{"formula": "orthorhombic Mg2Pd3Au3", "sg": "Pmmm", "xc": "DFT (r2SCAN)", "imaginary part of the interband dielectric function at 3 eV": 9.4, "imaginary part of the interband dielectric function at 5 eV": 4.8}
{"formula": "NbVCo3", "sg": "P-1", "xc": "DFT (r2SCAN)", "NN V–Co separation [angstrom]": 2.34, "shortest Co–Co bond length [angstrom]": 2.36, "NN Nb–Co separation [angstrom]": 2.60}
{"formula": "hexagonal MgCu5", "sg": "P-62m", "xc": "DFT (r2SCAN)", "imaginary part of the interband dielectric function at 0.5 eV": 49, "imaginary part of the interband dielectric function at 0.75 eV": 15, "imaginary part of the interband dielectric function at 1 eV": 12, "imaginary part of the interband dielectric function at 1.25 eV": 21, "imaginary part of the interband dielectric function at 1.5 eV": 19, "imaginary part of the interband dielectric function at 2 eV": 7.4}
{"formula": "monoclinic NaMnVSe3", "sg": "P2_1/m", "xc": "DFT (r2SCAN)", "E above hull [meV/atom]": 36, "cohesive energy [eV atom⁻¹]": 3.81, "theoretical density [g/cm3]": 4.52}
{"formula": "orthorhombic Cr3NiB2", "sg": "Fmm2", "xc": "DFT (r2SCAN)", "largest sphere-integrated spin magnetic moment [Bohr magnetons]": 1.65}
{"formula": "orthorhombic LiSrLa3MnO8", "sg": "Amm2", "xc": "r2SCAN+U", "number of electrons in occupied 2p states per O atom": 4.9, "mean energy of the filled oxygen 2p states measured from the valence band edge [eV]": -1.91}
{"formula": "orthorhombic YCoGe3", "sg": "Cmmm", "xc": "DFT (r2SCAN)", "real permittivity ε′ at 633 nm": 8.8, "imaginary dielectric function ε_2(633 nm)": 17}
{"formula": "tetragonal K2NaNbO4", "sg": "I-4", "xc": "r2SCAN shifted to the HSE06 gap", "long-wavelength refractive index": 1.69, "high-frequency dielectric constant": 2.84, "refractive index at 589 nm": 1.71, "static electronic birefringence": 0.018, "birefringence at a wavelength of 589 nm": 0.019, "Abbe no.": 40}